Simulation summary

With PBE, we obtain for Sr2AsH in P4/mmm an average DOS within approximately ±0.4 eV of the Fermi level of 0.058 states/eV per atom.

Calculations on Li on the Cd site (Li(Cd)) in CdHg2S3 in P3m1 (1 in 4) with PBEsol (remark: doubtful) yield a total spin magnetic moment of the cell of 0.101 Bohr magnetons and a maximum local spin moment of 0.009 Bohr magnetons.

Calculations on GeSi2N4 in P2_1/m with PBEsol (remark: doubtful) yield a formation energy from the elements of -0.82 eV/atom.

With PBE, we obtain for Pb substituting for Ga (next to 1 Al and 3 Se) in a sheet of Al4Ga2Te3Se3 (25% Pb) (remark: doubtful) a valence band maximum below the vacuum level of 3.98 eV.